Calculated properties

1. ordered Cd0.25Zn0.75S0.875Se0.125 [No. 8], biaxially strained by +1.5% in the (010) plane, cell otherwise fixed: PBEsol average distance from each atom to its closest neighbor 2.377 Å, smallest first-neighbour distance of sulfur 2.334 Å, longest S–neighbour distance in the first coordination sphere 2.553 Å
2. Ge1 Sb2 Se4 [No. 166], shear strain of +3.38% between the [11-20] and [0001] directions: PBEsol average distance from each atom to its closest neighbor 2.733 Å, smallest first-neighbour distance of antimony 2.785 Å, longest Sb–neighbour distance in the first coordination sphere 2.828 Å